Simulation summary

- alpha-quartz silicon dioxide (P3$_{2}$21), Al-for-Si substitution: r²SCAN with HSE06 band edges (remark: further charges may be stable) number of singly occupied orbitals in the 0 charge state 1, number of singly occupied orbitals in the -1 charge state 0.00
- orthorhombic Rb$_{2}$Li$_{14}$Pb$_{3}$O$_{14}$ (Immm), Li vacancy, Wyckoff 16o, x = 0.23, y = 0.34, z = 0.13: r²SCAN with HSE06 band edges (remark: further charges may be stable) number of singly occupied orbitals in the 0 charge state 1, number of singly occupied orbitals in the -1 charge state 0.00
- monoclinic B$_{4}$C (boron carbide) (Cm), Cl-for-C substitution, Wyckoff position 2a (0.57, 0, 0.92): r²SCAN with HSE06 band edges (remark: further charges may be stable) number of singly occupied orbitals in the +3 charge state 0.00, number of singly occupied orbitals in the +2 charge state 1, number of singly occupied orbitals in the +1 charge state 0.00, number of singly occupied orbitals in the 0 charge state 1, number of singly occupied orbitals in the -2 charge state 1
- monoclinic lithium nitridoborate, B on the N site, on the 4e position, fractional coordinates 0.07, 0.56, 0.78: r²SCAN with HSE06 band edges number of singly occupied orbitals in the +2 charge state 0.00, number of singly occupied orbitals in the +1 charge state 1, number of singly occupied orbitals in the 0 charge state 2, number of singly occupied orbitals in the -1 charge state 1, number of singly occupied orbitals in the -2 charge state 0.00
- monoclinic ZnTi(BO$_{3}$)$_{2}$ (P2$_{1}$/c), interstitial H: r²SCAN with HSE06 band edges (remark: further charges may be stable) number of singly occupied orbitals in the +1 charge state 0.00, number of singly occupied orbitals in the 0 charge state 1
- monoclinic V$_{2}$O$_{3}$(SeO$_{3}$)$_{2}$ (P2$_{1}$/c), Mn-for-vanadium substitution, on the 4e position, fractional coordinates 0.04, 0.17, 0.43: r²SCAN+rVV10 with HSE06 band edges (remark: further charges may be stable) number of singly occupied orbitals in the +1 charge state 1, number of singly occupied orbitals in the 0 charge state 2, number of singly occupied orbitals in the -1 charge state 3
- layered lithium niobite, interstitial H: r²SCAN with HSE06 band edges number of singly occupied orbitals in the +1 charge state 0.00, number of singly occupied orbitals in the 0 charge state 1, number of singly occupied orbitals in the -1 charge state 0.00
- tetragonal Rb$_{2}$Cu$_{2}$TiS$_{4}$ (P4$_{2}$/mcm), Ti on the Cu site: r²SCAN with HSE06 band edges number of singly occupied orbitals in the +2 charge state 1, number of singly occupied orbitals in the +1 charge state 2, number of singly occupied orbitals in the -1 charge state 0.00
- monoclinic Rb$_{2}$(OH)Br (P2$_{1}$/m), S-for-Br substitution: r²SCAN+rVV10 with HSE06 band edges number of singly occupied orbitals in the +1 charge state 2, number of singly occupied orbitals in the 0 charge state 1, number of singly occupied orbitals in the -1 charge state 0.00
- BiTa7O19 (P-6c2), interstitial Bi: r²SCAN with HSE06 band edges (remark: further charges may be stable) number of singly occupied orbitals in the +3 charge state 0.00, number of singly occupied orbitals in the +1 charge state 0.00, number of singly occupied orbitals in the 0 charge state 1, number of singly occupied orbitals in the -1 charge state 0.00
- trigonal SrCa$_{2}$O$_{3}$ (P-3m1), Ni-for-Ca substitution: r²SCAN with HSE06 band edges number of singly occupied orbitals in the +2 charge state 0.00, number of singly occupied orbitals in the +1 charge state 1, number of singly occupied orbitals in the 0 charge state 2, number of singly occupied orbitals in the -1 charge state 1, number of singly occupied orbitals in the -2 charge state 0.00
- orthorhombic MgSiP$_{2}$ (magnesium silicon phosphide) (Pna2$_{1}$), Mg on the Si site: r²SCAN with HSE06 band edges (remark: further charges may be stable) number of singly occupied orbitals in the -1 charge state 1, number of singly occupied orbitals in the -2 charge state 0.00
- chalcopyrite ZnSnP2 (I-42d), Sb on Sn's site: r²SCAN with HSE06 band edges number of singly occupied orbitals in the +1 charge state 0.00, number of singly occupied orbitals in the 0 charge state 1, number of singly occupied orbitals in the -1 charge state 0.00
- BaTa2O6 (P-31m), C on O's site: r²SCAN with HSE06 band edges (remark: further charges may be stable) number of singly occupied orbitals in the +4 charge state 0.00, number of singly occupied orbitals in the +2 charge state 0.00, number of singly occupied orbitals in the +1 charge state 1, number of singly occupied orbitals in the -1 charge state 1, number of singly occupied orbitals in the -2 charge state 0.00
- SrSnS3 (Pnma), Sn on S's site, site 4c at 0.47 0.25 0.1: r²SCAN with HSE06 band edges (remark: further charges may be stable) number of singly occupied orbitals in the +4 charge state 0.00, number of singly occupied orbitals in the +2 charge state 0.00, number of singly occupied orbitals in the +1 charge state 1, number of singly occupied orbitals in the -1 charge state 1, number of singly occupied orbitals in the -2 charge state 0.00
- α-stannous oxide, Sn self-interstitial: r²SCAN+rVV10 with HSE06 band edges (remark: further charges may be stable) number of singly occupied orbitals in the +2 charge state 0.00, number of singly occupied orbitals in the +1 charge state 1